diamond cubic Si (space group #227), nearest-neighbor B(Si)–Zn(Si) pair, charge 0, spin 1/2, about Cs symmetry, nucleus: Si with 3 Si at 2.32 to 2.36 Å and 1 Zn at 2.42 Å, with the most spin, mean of 2 alike
functional: HSE06
remark: the ground state is unsure; probably depends on the cell's size; the isotropic part lacks core polarization
Fermi-contact hyperfine coupling a for silicon-29: -53.1 MHz
²⁹Si dipolar hyperfine coupling T (A∥ = a_iso + 2T): -22.8 MHz